Computed values

scalar-relativistic LDA run on single gas-phase pair of neutral P and Cr atoms, state: lowest found, energy reference: free atoms (remark: not checked against measurements) finished: interaction energy ΔE_int at 0.5 Å = 753.9 eV, interaction energy ΔE_int at 0.6 Å = 443.6 eV, interaction energy ΔE_int at 0.7 Å = 277.4 eV, interaction energy ΔE_int at 0.8 Å = 168.5 eV, interaction energy ΔE_int at 0.9 Å = 100.3 eV, interaction energy ΔE_int at 1 Å = 60.01 eV
r2SCAN run on amorphous In-Ga oxide (In:Ga = 1:1), O atom (bonded to 1 In and 2 Ga; 3.62 Å from the defect) at interstitial H (charge -1; as a hydroxyl; nearest metals In at 2.6 Å, In at 2.7 Å, Ga at 2.8 Å, In at 2.8 Å and In at 3.0 Å) (remark: such values missed their lab check; a learned potential made the glass; the structure isn't a minimum in HSE06; metals trap two of the electrons, and in HSE06 such forms are almost never as stable as charge +1; includes a lasting rearrangement of the glass) finished: C_Q (e²qQ/h) of ¹⁷O = 5.27 MHz, quadrupole asymmetry parameter η = 0.34
r2SCAN run on rock salt ZnO, stress-free (remark: the same calculation in r2SCAN+rVV10 missed its lab check) finished: energy relative to the wurtzite phase = 205.9 meV per formula unit
r2SCAN run on low-density a-InGaZnO₄ (ρ = 5.24 g/cm³), Ga atom (neighbours O at 1.83, 1.83, 1.86 and 1.88 Å; nearest metal Ga at 2.97 Å; 3.51 Å from the defect) at interstitial H (charge +1; as a hydroxyl; nearest metals In at 2.6 Å, Zn at 2.6 Å, Ga at 2.7 Å, In at 2.8 Å and Zn at 2.8 Å) (remark: not checked against measurements; a learned potential made the glass; without the cell's charged background, about 0.2 eV higher per unit of positive charge; with the core hole its sign may differ) finished: Ga 1s binding energy shift without final-state effects, relative to the Ga average in the defect-free film = 0.11 eV, initial-state Ga 1s core-level shift (CLS) from the same atom's binding energy in the pristine structure = 0.35 eV
r2SCAN run on amorphous ternary oxide containing gallium and zinc in a mole ratio of 1 to 5, Zn atom (bonded to 3 O and 1 H; to 3 O without the defect; 1.75 Å from the defect) at an O vacancy holding one H (charge -1; as H on metal; the missing O was bonded to 4 Zn; nearest metals Zn at 1.4 Å, Zn at 1.6 Å, Zn at 1.8 Å, Zn at 2.2 Å and Zn at 3.6 Å) (remark: such values missed their lab check; a learned potential made the glass; metals trap two of the electrons, and in HSE06 such forms are almost never as stable as charge +1) finished: ⁶⁷Zn quadrupole coupling constant (C_Q) = 26.3 MHz, quadrupole asymmetry parameter η = 0.50
G₀W₀@r2SCAN + r2SCAN relaxation energies run on B1 MgO, Pb substituting for Mg (Pb_{Mg}) (remark: spin-orbit coupling matters here, and is left out; an unsure finite-size correction; the host's gap may be too narrow; not converged with the cell's size; not checked against measurements) finished: double donor level (2+/+) above Ev = 3.45 eV
r2SCAN+rVV10 run on free-standing (100)-cut slab of Pbca TiO₂ (brookite) containing 6 layers of metal atoms, indices based on a 9.2 × 5.4 × 5.1 Å unit cell, bare surfaces (remark: not checked against measurements) finished: average metal–oxygen bond distance for surface O bonded to 2 cations = 1.83 angstrom, mean QTAIM charge of surface O with 2 nearest-neighbour cations = -1.06 e, average metal–oxygen bond distance for surface O bonded to 3 cations = 1.95 angstrom, mean QTAIM charge of surface O with 3 nearest-neighbour cations = -1.17 e
r2SCAN run on substitutional Au on the Zr site in amorphous Ni₅₀Zr₅₀, sample mean, one value per site (remark: a learned potential made the glass) finished: QTAIM charge of Au = -1.21 e, atomic volume of Au from Bader analysis = 22.9 Å³, μ(Au) = 0.0 μB, nearest-neighbour distance from Au = 2.63 angstrom
ωB97X-D3(BJ) run on gas-phase abstraction Ru(EtCp)2 + CH3 → Ru(cyclo[C(CHCH3)CHCHCHCH])(EtCp) + CH4 finished: ΔrS(298 K, 1 bar) = 9.4 J/(mol K), ΣZPE(products) − ΣZPE(reactants) = 1.5 kJ/mol
PBE0-D3(BJ)//ωB97X-D3(BJ) run on gas-phase dissociative electron attachment e⁻ + SiI(NMe2) → Si(NMe2) + I⁻ (remark: not checked against measurements) finished: Eth (thermochemical, 0 K) = 0.07 eV
HSE06 run on substitutional Cl at the O site in a-InGaZnO with In:Ga:Zn = 10:1:1, O site, original bond lengths 1.86 Å (Ga) and 2.18, 2.24, 2.28 Å (In), Fermi energy at the CBM, relative to ½Cl₂ and ½O₂ (remark: a learned potential made the glass; not checked against measurements; one site in one model; the ion has left its site, so it's more like an interstitial near a neutral vacancy; includes a lasting rearrangement of the glass) finished: formation energy at charge -1 = 2.72 eV
ωB97X-D3(BJ) run on gaseous SiHBrI2⁺, doublet, rearranged, cation of: bromodiiodosilane finished: zero-point vibrational energy (ZPVE) = 0.327 eV, ω_min (harmonic) = 82 cm⁻¹, largest harmonic wavenumber = 2352 cm⁻¹